Computed values

Au$_{2}$Pd$_{6}$Sc [P4$_{2}$/mnm, #136] was studied in DFT-r2SCAN, where its field gradient Vzz (Au) equals -9.28 ×10²¹ V/m² and its field gradient's asymmetry (Au) equals 0.11. AuGa$_{3}$Mg$_{3}$Pt$_{2}$ [P$\bar{6}$2m, #189] was studied in DFT-r2SCAN, where its field gradient Vzz (Au) equals 24.1 ×10²¹ V/m², its field gradient's asymmetry (Au) equals 0.00, its quadrupole coupling size (Au) equals 319 MHz and its highest NQR line (Au) equals 160 MHz.